## 4H-silicon carbide, substitutional arsenic on the silicon site next to substitutional oxygen on the carbon site, 4H polytype, charge +2, spin 1/2, on the hexagonal site of C and the quasi-cubic site of Si, about Cs symmetry, nucleus: C with 4 Si at 1.86 to 1.90 Å, 4.62 Å from the atom with the most spin, mean of 2 alike
DD-PBE0 on HSE06 geometries results
A_iso(¹³C): 12.8 MHz
dipolar part of the ¹³C hyperfine interaction, (A∥ − A_iso)/2: 1.86 MHz
Voronoi spin population of the atom: 0.018 electrons